First-principles data

Cu2As2O2SSe (P4mm) was studied in LDA, where its density of states within about 0.2 eV of the Fermi level equals 0.124 states/eV per atom.

Within r²SCAN, Mo3V3Si2 (R32, rhombohedral) (+1.8% [1-100]/[0001] shear strain) is found to have a density of states within about 0.2 eV of the Fermi level of 0.391 states/eV per atom, an energy relative to the unstrained cell of 1.988 meV/atom and a shear stress of 2.614 GPa.

Within r2SCAN-L, B19 PtNb is found to have a density of states within about 0.2 eV of the Fermi level of 0.865 states/eV per atom and a mean Fermi velocity of 4.141 10⁵ m/s.

Within HISS, Hf4MgN5 (Immm, orthorhombic) is found to have a density of states within about 0.2 eV of the Fermi level of 0.168 states/eV per atom.

Within r²SCAN, InTlIr4U4 (P4/m, tetragonal) (+1.5% equibiaxial strain in (001)) is found to have a density of states within about 0.2 eV of the Fermi level of 1.188 states/eV per atom, a spin polarisation near the Fermi level of 45.07 % and a largest spin moment on one atom of 1.839 μB.

Ga2ZnCuAu4 (P4/mmm, tetragonal) was studied in HSE06, where its density of states within about 0.2 eV of the Fermi level equals 0.204 states/eV per atom.

Within SCAN, TiRh3 (Pm-3m) (+3.6% biaxial strain in the (110) plane) (remark: doubtful: the k-mesh, or the interpolation on it, may be too coarse) is found to have a density of states within about 0.2 eV of the Fermi level of 0.943 states/eV per atom.

SnSc4Se3 (Cmmm, orthorhombic) was studied in HSE06, where its density of states within about 0.2 eV of the Fermi level equals 0.307 states/eV per atom, its shear modulus (Hill average) equals 49.12 GPa, its Young's modulus (Hill average) equals 122.4 GPa, its Poisson's ratio (Hill average) equals 0.246, its longitudinal speed of sound in a polycrystal equals 5.309 km/s and its transverse speed of sound in a polycrystal equals 3.082 km/s.

Co2TaAl (P4/mmm) was studied in PBEsol, where its density of states within about 0.2 eV of the Fermi level equals 0.719 states/eV per atom, its mean Fermi velocity equals 3.725 10⁵ m/s, its shear modulus (Hill average) equals 98.86 GPa, its Young's modulus (Hill average) equals 257.6 GPa, its elastic constant C11 equals 334.4 GPa and its elastic constant C12 equals 155.5 GPa.

Within PBEsol, Ni2CoFeB4 (Pm, monoclinic) (+3% strain along the [100] axis, no transverse cell relaxation) is found to have a density of states within about 0.2 eV of the Fermi level of 0.463 states/eV per atom, an energy relative to the unstrained cell of 10.42 meV/atom and a uniaxial stress, positive in tension of 13.82 GPa.

Ag3Mg2Ba (P4/mmm, tetragonal) was studied in MVS (remark: doubtful), where its density of states within about 0.2 eV of the Fermi level equals 0.417 states/eV per atom.

Pd3Ca2O5 (Cmmm, orthorhombic) (pressure: 15 GPa) was studied in r²SCAN (remark: doubtful), where its density of states within about 0.2 eV of the Fermi level equals 0.385 states/eV per atom.

NiRu4 (Immm, orthorhombic) was studied in MS-B86bl, where its density of states within about 0.2 eV of the Fermi level equals 0.931 states/eV per atom.

K2LiF6 (P-62m, hexagonal) was studied in PBEsol+D3(BJ), where its density of states within about 0.2 eV of the Fermi level equals 1.806 states/eV per atom.

Within SCAN, α-Sn (Fd-3m, cubic) is found to have a density of states within about 0.2 eV of the Fermi level of 0.073 states/eV per atom.

Within LAK, CrB2 (R-3m) (+1.2% biaxial strain in the (10-10) plane) is found to have a density of states within about 0.2 eV of the Fermi level of 0.357 states/eV per atom.